Simulation summary

RPBE ΔSCF on r²SCAN+rVV10 geometries gives a surface Rh atom (bonded to 9 Rh, and to O of the adsorbate; 0.1 Å above the adsorbate-free surface's top heavy atom) beside intact adsorbed EtOH on adsorbate-free Rh (111) facet (θ = 1.01 nm⁻²) a Rh 3d5/2 core-level binding energy (CLBE, Fermi-level reference, aligned to one measured peak) of 306.99 eV and a Rh 3d5/2 CLS relative to the substrate component of -0.23 eV.